Relaxed structures from a DFT study of (CH3)2NNH2 adsorbed on Mo(110) precovered with 10.7 CO per nm²

They can include metastable forms and reference structures, such as a clean host or a free molecule. Learned potentials proposed many of the starting structures, and made any amorphous part.

A slab (C14H8Mo64N2O12), relaxed in rev-vdW-DF2 with the first 32 atoms held:
100
Lattice="10.9074 0 0 -3.6358 10.2836 0 0 0 27.5" pbc="T T F"
Mo 0 0 6
Mo 2.727 0 6
Mo 5.454 0 6
Mo 8.181 0 6
Mo -0.909 2.571 6
Mo 1.818 2.571 6
Mo 4.545 2.571 6
Mo 7.272 2.571 6
Mo -1.818 5.142 6
Mo 0.909 5.142 6
Mo 3.636 5.142 6
Mo 6.363 5.142 6
Mo -2.727 7.713 6
Mo 0 7.713 6
Mo 2.727 7.713 6
Mo 5.454 7.713 6
Mo 0.909 1.285 8.226
Mo 3.636 1.285 8.226
Mo 6.363 1.285 8.226
Mo 9.089 1.285 8.226
Mo 0 3.856 8.226
Mo 2.727 3.856 8.226
Mo 5.454 3.856 8.226
Mo 8.181 3.856 8.226
Mo -0.909 6.427 8.226
Mo 1.818 6.427 8.226
Mo 4.545 6.427 8.226
Mo 7.272 6.427 8.226
Mo -1.818 8.998 8.226
Mo 0.909 8.998 8.226
Mo 3.636 8.998 8.226
Mo 6.363 8.998 8.226
Mo 5.443 0.009 10.418
Mo 7.261 2.579 10.42
Mo 9.077 5.149 10.418
Mo -0.012 7.721 10.415
Mo 8.181 0.001 10.489
Mo -0.91 2.571 10.489
Mo 1.837 2.556 10.457
Mo 4.549 2.567 10.46
Mo 0.909 5.141 10.486
Mo 3.656 5.128 10.453
Mo 6.368 5.139 10.46
Mo -2.724 7.712 10.46
Mo 2.728 7.713 10.486
Mo 5.474 7.7 10.457
Mo -3.616 10.27 10.458
Mo -0.907 10.282 10.46
Mo 9.066 1.303 12.629
Mo -0.023 3.875 12.625
Mo 1.794 6.445 12.621
Mo 3.612 9.015 12.625
Mo 0.917 1.28 12.69
Mo 3.655 1.272 12.718
Mo 6.367 1.283 12.663
Mo 2.74 3.849 12.681
Mo 5.474 3.842 12.715
Mo 8.185 3.855 12.663
Mo -0.909 6.43 12.656
Mo 4.557 6.418 12.681
Mo 7.292 6.415 12.718
Mo -1.799 8.986 12.718
Mo 0.908 8.999 12.656
Mo 6.371 8.993 12.69
C -0.036 1.959 14.335
C 1.758 4.537 14.291
C 3.583 7.118 14.29
C 5.414 9.666 14.335
C 4.755 4.353 14.542
C 2.957 1.777 14.559
C 6.585 6.907 14.559
C -2.483 9.472 14.57
C 6.13 1.454 14.684
C 7.95 4.03 14.684
C -1.094 6.574 14.675
C 0.716 9.136 14.674
O -0.395 2.228 15.424
O 1.383 4.804 15.381
O 3.21 7.386 15.381
O 5.042 9.916 15.424
O 2.77 1.924 15.701
O 4.559 4.492 15.686
O 6.384 7.036 15.701
O -2.669 9.603 15.712
O 6.048 1.511 15.837
O 7.871 4.092 15.837
O -1.136 6.617 15.835
O 0.664 9.166 15.834
H 0.726 6.216 17.399
H 1.71 7.571 17.395
H 1.51 4.101 17.811
H 3.969 7.476 17.799
N 2.63 5.869 17.856
N 1.512 6.681 17.866
H 3.264 3.904 18.052
H 4.694 5.868 18.051
C 2.393 4.516 18.314
C 3.845 6.512 18.308
H 2.236 4.491 19.41
H 3.821 6.676 19.404

A slab (C14H8Mo64N2O12), relaxed in rev-vdW-DF2 with the first 32 atoms held:
100
Lattice="10.9074 0 0 -3.6358 10.2836 0 0 0 27.5" pbc="T T F"
Mo 0 0 6
Mo 2.727 0 6
Mo 5.454 0 6
Mo 8.181 0 6
Mo -0.909 2.571 6
Mo 1.818 2.571 6
Mo 4.545 2.571 6
Mo 7.272 2.571 6
Mo -1.818 5.142 6
Mo 0.909 5.142 6
Mo 3.636 5.142 6
Mo 6.363 5.142 6
Mo -2.727 7.713 6
Mo 0 7.713 6
Mo 2.727 7.713 6
Mo 5.454 7.713 6
Mo 0.909 1.285 8.226
Mo 3.636 1.285 8.226
Mo 6.363 1.285 8.226
Mo 9.089 1.285 8.226
Mo 0 3.856 8.226
Mo 2.727 3.856 8.226
Mo 5.454 3.856 8.226
Mo 8.181 3.856 8.226
Mo -0.909 6.427 8.226
Mo 1.818 6.427 8.226
Mo 4.545 6.427 8.226
Mo 7.272 6.427 8.226
Mo -1.818 8.998 8.226
Mo 0.909 8.998 8.226
Mo 3.636 8.998 8.226
Mo 6.363 8.998 8.226
Mo 5.454 0.011 10.409
Mo 4.552 2.576 10.431
Mo 7.259 2.577 10.429
Mo 6.362 5.141 10.446
Mo 0.89 5.158 10.448
Mo 0.008 7.711 10.447
Mo 2.735 7.717 10.432
Mo 5.457 7.701 10.437
Mo 8.183 7.702 10.447
Mo -0.917 10.281 10.436
Mo 8.197 0.006 10.453
Mo 1.781 2.582 10.534
Mo 9.993 2.552 10.484
Mo -1.794 5.111 10.476
Mo 3.617 5.128 10.472
Mo -3.606 10.277 10.458
Mo 3.647 1.271 12.628
Mo 9.077 1.307 12.563
Mo 2.698 3.842 12.605
Mo 6.403 1.292 12.672
Mo 5.432 3.839 12.67
Mo 8.169 3.838 12.668
Mo -0.949 6.414 12.667
Mo 1.831 6.443 12.671
Mo 4.546 6.422 12.689
Mo 7.27 6.416 12.704
Mo -1.806 8.98 12.675
Mo 0.903 8.964 12.655
Mo 3.627 9.008 12.683
Mo 6.362 8.988 12.669
Mo 0.934 1.255 12.763
Mo 0.008 3.832 12.965
C 0.601 5.41 14.053
C 5.544 9.816 14.285
C 4.47 4.339 14.372
C 2.808 9.617 14.44
C 7.43 4.426 14.471
C 3.78 7.055 14.463
C 6.493 7.079 14.463
C -2.553 9.325 14.499
C 3.312 1.416 14.596
C 6.089 1.986 14.551
C -1.607 6.622 14.573
C 0.2 8.857 14.565
N 0.425 1.64 14.941
O 1.267 6.098 14.855
N 0.042 3.019 15.244
H -0.343 1.031 15.275
H 8.886 2.527 15.397
O 5.409 10.215 15.399
H 1.225 1.396 15.546
O 4.135 4.402 15.497
O 7.193 4.584 15.604
O 3.603 7.173 15.606
O 6.348 7.25 15.609
O 2.658 9.721 15.592
O 6.033 2.148 15.7
H 2.029 3.681 15.681
O -1.735 6.626 15.727
O 0.057 8.803 15.713
O -2.729 9.418 15.654
O 3.19 1.432 15.756
C 9.672 2.994 15.999
C 1.061 3.579 16.174
H 9.393 4.024 16.234
H 0.727 4.565 16.51
H 9.811 2.425 16.935
H 1.156 2.91 17.045

A slab (C14H8Mo64N2O12), relaxed in rev-vdW-DF2 with the first 32 atoms held:
100
Lattice="10.9074 0 0 -3.6358 10.2836 0 0 0 27.5" pbc="T T F"
Mo 0 0 6
Mo 2.727 0 6
Mo 5.454 0 6
Mo 8.181 0 6
Mo -0.909 2.571 6
Mo 1.818 2.571 6
Mo 4.545 2.571 6
Mo 7.272 2.571 6
Mo -1.818 5.142 6
Mo 0.909 5.142 6
Mo 3.636 5.142 6
Mo 6.363 5.142 6
Mo -2.727 7.713 6
Mo 0 7.713 6
Mo 2.727 7.713 6
Mo 5.454 7.713 6
Mo 0.909 1.285 8.226
Mo 3.636 1.285 8.226
Mo 6.363 1.285 8.226
Mo 9.089 1.285 8.226
Mo 0 3.856 8.226
Mo 2.727 3.856 8.226
Mo 5.454 3.856 8.226
Mo 8.181 3.856 8.226
Mo -0.909 6.427 8.226
Mo 1.818 6.427 8.226
Mo 4.545 6.427 8.226
Mo 7.272 6.427 8.226
Mo -1.818 8.998 8.226
Mo 0.909 8.998 8.226
Mo 3.636 8.998 8.226
Mo 6.363 8.998 8.226
Mo 5.442 0.009 10.417
Mo 7.261 2.578 10.419
Mo 9.079 5.149 10.418
Mo -0.012 7.72 10.417
Mo 8.181 0.001 10.488
Mo -0.909 2.572 10.489
Mo 1.837 2.557 10.458
Mo 4.547 2.568 10.46
Mo 0.908 5.141 10.488
Mo 3.655 5.127 10.455
Mo 6.367 5.137 10.457
Mo -2.723 7.712 10.459
Mo 2.727 7.713 10.486
Mo 5.474 7.699 10.454
Mo -3.616 10.272 10.457
Mo -0.907 10.282 10.46
Mo 9.064 1.303 12.629
Mo -0.025 3.874 12.628
Mo 1.793 6.446 12.623
Mo 3.609 9.015 12.624
Mo 0.916 1.28 12.691
Mo 3.655 1.272 12.716
Mo 6.366 1.283 12.663
Mo 5.475 3.843 12.711
Mo 2.735 3.853 12.688
Mo 8.187 3.853 12.665
Mo -0.903 6.426 12.663
Mo 4.557 6.419 12.68
Mo 7.295 6.414 12.706
Mo -1.798 8.986 12.716
Mo 0.909 9 12.659
Mo 6.369 8.992 12.688
C -0.044 1.96 14.334
C 1.778 4.533 14.329
C 3.576 7.117 14.287
C 5.407 9.667 14.323
C 4.753 4.35 14.536
C 6.581 6.949 14.517
C 2.966 1.767 14.564
C -2.496 9.481 14.559
C 6.147 1.449 14.685
C 7.904 4.063 14.675
C -1.142 6.596 14.683
C 0.709 9.147 14.683
O -0.417 2.222 15.419
O 1.423 4.799 15.42
O 3.202 7.384 15.377
O 5.044 9.901 15.423
O 2.779 1.907 15.705
O 4.56 4.487 15.681
O 6.391 7.09 15.665
O -2.693 9.608 15.702
O 6.076 1.503 15.839
O 7.803 4.14 15.826
O -1.225 6.653 15.836
O 0.652 9.19 15.839
H 3.85 8.477 17.495
H 5.497 8.243 17.598
H 2.329 6.788 17.717
N 4.402 6.628 17.947
H 2.956 5.141 17.976
H 6.444 6.186 18.036
N 4.592 7.998 18.016
H 5.34 4.798 18.207
C 3.062 6.191 18.274
C 5.498 5.848 18.478
H 2.864 6.291 19.36
H 5.555 5.943 19.581

A slab (C14H8Mo64N2O12), relaxed in rev-vdW-DF2 with the first 32 atoms held:
100
Lattice="10.9074 0 0 -3.6358 10.2836 0 0 0 27.5" pbc="T T F"
Mo 0 0 6
Mo 2.727 0 6
Mo 5.454 0 6
Mo 8.181 0 6
Mo -0.909 2.571 6
Mo 1.818 2.571 6
Mo 4.545 2.571 6
Mo 7.272 2.571 6
Mo -1.818 5.142 6
Mo 0.909 5.142 6
Mo 3.636 5.142 6
Mo 6.363 5.142 6
Mo -2.727 7.713 6
Mo 0 7.713 6
Mo 2.727 7.713 6
Mo 5.454 7.713 6
Mo 0.909 1.285 8.226
Mo 3.636 1.285 8.226
Mo 6.363 1.285 8.226
Mo 9.089 1.285 8.226
Mo 0 3.856 8.226
Mo 2.727 3.856 8.226
Mo 5.454 3.856 8.226
Mo 8.181 3.856 8.226
Mo -0.909 6.427 8.226
Mo 1.818 6.427 8.226
Mo 4.545 6.427 8.226
Mo 7.272 6.427 8.226
Mo -1.818 8.998 8.226
Mo 0.909 8.998 8.226
Mo 3.636 8.998 8.226
Mo 6.363 8.998 8.226
Mo 5.443 0.009 10.418
Mo 7.261 2.578 10.419
Mo 9.078 5.149 10.418
Mo -0.012 7.721 10.416
Mo 8.181 0.001 10.489
Mo -0.909 2.571 10.489
Mo 1.838 2.556 10.457
Mo 4.55 2.567 10.46
Mo 0.909 5.141 10.486
Mo 3.656 5.128 10.453
Mo 6.369 5.139 10.46
Mo -2.724 7.711 10.46
Mo 2.728 7.713 10.486
Mo 5.474 7.7 10.457
Mo -3.616 10.27 10.458
Mo -0.906 10.282 10.46
Mo 9.067 1.303 12.629
Mo -0.022 3.874 12.626
Mo 1.795 6.445 12.622
Mo 3.612 9.015 12.625
Mo 0.918 1.28 12.69
Mo 3.656 1.272 12.719
Mo 6.367 1.283 12.663
Mo 2.74 3.849 12.682
Mo 5.476 3.843 12.714
Mo 8.187 3.856 12.663
Mo -0.908 6.43 12.658
Mo 4.558 6.418 12.68
Mo 7.293 6.415 12.718
Mo -1.798 8.986 12.718
Mo 0.909 9 12.657
Mo 6.372 8.993 12.69
C -0.034 1.958 14.336
C 1.764 4.534 14.297
C 3.585 7.118 14.29
C 5.416 9.666 14.336
C 4.763 4.357 14.541
C 2.962 1.777 14.56
C 6.591 6.911 14.559
C -2.478 9.471 14.572
C 6.134 1.455 14.684
C 7.956 4.033 14.684
C -1.078 6.57 14.678
C 0.727 9.132 14.677
O -0.394 2.226 15.424
O 1.393 4.795 15.389
O 3.213 7.385 15.381
O 5.044 9.916 15.424
O 2.775 1.925 15.702
O 4.572 4.498 15.685
O 6.391 7.04 15.701
O -2.663 9.603 15.714
O 6.053 1.512 15.837
O 7.878 4.095 15.837
O -1.115 6.612 15.838
O 0.678 9.161 15.837
H 0.795 6.15 17.413
H 1.715 7.549 17.408
H 1.687 4.07 17.811
H 3.975 7.56 17.799
N 2.715 5.891 17.862
N 1.56 6.651 17.879
H 4.778 5.989 18.044
H 3.446 3.961 18.067
C 2.543 4.529 18.32
C 3.901 6.591 18.308
H 2.378 4.498 19.415
H 3.876 6.754 19.404

A slab (C14H8Mo64N2O12), relaxed in rev-vdW-DF2 with the first 32 atoms held:
100
Lattice="10.9074 0 0 -3.6358 10.2836 0 0 0 27.5" pbc="T T F"
Mo 0 0 6
Mo 2.727 0 6
Mo 5.454 0 6
Mo 8.181 0 6
Mo -0.909 2.571 6
Mo 1.818 2.571 6
Mo 4.545 2.571 6
Mo 7.272 2.571 6
Mo -1.818 5.142 6
Mo 0.909 5.142 6
Mo 3.636 5.142 6
Mo 6.363 5.142 6
Mo -2.727 7.713 6
Mo 0 7.713 6
Mo 2.727 7.713 6
Mo 5.454 7.713 6
Mo 0.909 1.285 8.226
Mo 3.636 1.285 8.226
Mo 6.363 1.285 8.226
Mo 9.089 1.285 8.226
Mo 0 3.856 8.226
Mo 2.727 3.856 8.226
Mo 5.454 3.856 8.226
Mo 8.181 3.856 8.226
Mo -0.909 6.427 8.226
Mo 1.818 6.427 8.226
Mo 4.545 6.427 8.226
Mo 7.272 6.427 8.226
Mo -1.818 8.998 8.226
Mo 0.909 8.998 8.226
Mo 3.636 8.998 8.226
Mo 6.363 8.998 8.226
Mo 5.455 0.01 10.409
Mo 4.553 2.575 10.43
Mo 7.259 2.576 10.429
Mo 6.363 5.141 10.446
Mo 0.89 5.158 10.45
Mo 0.009 7.71 10.448
Mo 2.735 7.715 10.433
Mo 5.457 7.701 10.437
Mo 8.183 7.702 10.447
Mo -0.916 10.281 10.435
Mo 8.197 0.005 10.453
Mo 1.782 2.582 10.533
Mo 9.995 2.551 10.484
Mo -1.793 5.11 10.475
Mo 3.617 5.128 10.473
Mo -3.605 10.277 10.458
Mo 3.649 1.272 12.626
Mo 9.079 1.307 12.565
Mo 2.704 3.841 12.604
Mo 6.406 1.292 12.671
Mo 5.434 3.837 12.67
Mo 8.175 3.838 12.667
Mo -0.953 6.419 12.664
Mo 1.831 6.439 12.677
Mo 4.547 6.421 12.69
Mo 7.269 6.416 12.704
Mo -1.805 8.981 12.674
Mo 0.906 8.963 12.653
Mo 3.629 9.007 12.683
Mo 6.364 8.989 12.67
Mo 0.936 1.255 12.761
Mo 0.015 3.835 12.966
C 0.575 5.426 14.053
C 5.549 9.824 14.285
C 4.49 4.336 14.382
C 2.812 9.612 14.442
C 7.452 4.426 14.476
C 3.777 7.048 14.464
C 6.49 7.078 14.464
C -2.553 9.325 14.498
C 3.337 1.41 14.599
C 6.118 1.986 14.555
C -1.61 6.634 14.57
C 0.205 8.856 14.564
N 0.445 1.64 14.939
O 1.257 6.108 14.85
N 0.076 3.024 15.238
H -0.328 1.039 15.276
H 8.919 2.545 15.412
O 5.413 10.23 15.397
H 1.244 1.389 15.544
O 4.169 4.402 15.51
H 2.071 3.675 15.65
O 7.218 4.586 15.609
O 3.598 7.165 15.607
O 6.344 7.248 15.609
O 2.662 9.716 15.594
O 6.068 2.147 15.704
O -1.736 6.638 15.724
O 0.062 8.801 15.712
O -2.728 9.418 15.654
O 3.219 1.424 15.759
C 9.712 3.013 16.004
C 1.108 3.58 16.155
H 9.44 4.047 16.232
H 0.788 4.569 16.492
H 9.856 2.451 16.944
H 1.211 2.912 17.027

A slab (C14H8Mo64N2O12), relaxed in rev-vdW-DF2 with the first 32 atoms held:
100
Lattice="10.9074 0 0 -3.6358 10.2836 0 0 0 27.5" pbc="T T F"
Mo 0 0 6
Mo 2.727 0 6
Mo 5.454 0 6
Mo 8.181 0 6
Mo -0.909 2.571 6
Mo 1.818 2.571 6
Mo 4.545 2.571 6
Mo 7.272 2.571 6
Mo -1.818 5.142 6
Mo 0.909 5.142 6
Mo 3.636 5.142 6
Mo 6.363 5.142 6
Mo -2.727 7.713 6
Mo 0 7.713 6
Mo 2.727 7.713 6
Mo 5.454 7.713 6
Mo 0.909 1.285 8.226
Mo 3.636 1.285 8.226
Mo 6.363 1.285 8.226
Mo 9.089 1.285 8.226
Mo 0 3.856 8.226
Mo 2.727 3.856 8.226
Mo 5.454 3.856 8.226
Mo 8.181 3.856 8.226
Mo -0.909 6.427 8.226
Mo 1.818 6.427 8.226
Mo 4.545 6.427 8.226
Mo 7.272 6.427 8.226
Mo -1.818 8.998 8.226
Mo 0.909 8.998 8.226
Mo 3.636 8.998 8.226
Mo 6.363 8.998 8.226
Mo -0.891 2.583 10.449
Mo 1.837 2.559 10.44
Mo 4.548 2.564 10.437
Mo 3.639 5.14 10.445
Mo -3.63 10.279 10.436
Mo -0.896 10.279 10.437
Mo 1.829 10.279 10.445
Mo 7.286 2.586 10.456
Mo 0.889 5.131 10.462
Mo 6.356 5.161 10.457
Mo 9.061 5.159 10.48
Mo -0.006 7.695 10.455
Mo 2.734 7.712 10.452
Mo 5.463 7.706 10.461
Mo 8.17 7.691 10.474
Mo 4.552 10.276 10.452
Mo -0.029 3.875 12.575
Mo 8.171 3.869 12.595
Mo -1.803 9.021 12.644
Mo 0.902 1.297 12.671
Mo 3.629 1.294 12.691
Mo 6.36 1.289 12.693
Mo 9.092 1.286 12.668
Mo 5.446 3.837 12.668
Mo 2.711 3.859 12.677
Mo -0.932 6.399 12.72
Mo 1.8 6.423 12.675
Mo 4.581 6.409 12.696
Mo 7.267 6.397 12.747
Mo 0.911 9.01 12.692
Mo 3.652 8.983 12.695
Mo 6.389 8.96 12.691
C -0.01 2.013 14.336
C 8.205 1.674 14.437
C 2.773 1.924 14.429
C 5.521 1.871 14.444
C 1.788 4.509 14.365
C 1.076 7.117 14.416
C -2.62 9.558 14.412
C 0.083 9.616 14.436
C 4.79 4.477 14.469
C 3.936 6.995 14.524
C 5.615 9.335 14.521
C 2.843 9.542 14.475
H 8.752 4.117 14.677
N -1.618 6.538 14.916
N 7.919 6.034 15.036
H -1.621 7.523 15.218
H 7.065 4.138 15.423
C 8.047 4.611 15.39
O -0.194 2.329 15.452
O 1.452 4.582 15.488
O 8.056 1.806 15.589
O 2.593 2.045 15.575
O 5.358 1.96 15.598
O 4.622 4.552 15.627
H -0.999 6.049 15.589
O 0.883 7.213 15.572
O -2.739 9.726 15.572
O -0.07 9.729 15.591
O 2.683 9.654 15.623
O 3.774 7.111 15.671
O 5.453 9.44 15.67
H 7.13 7.782 15.968
C 7.197 6.71 16.149
H 6.191 6.282 16.215
H 8.536 4.488 16.376
H 7.735 6.527 17.096
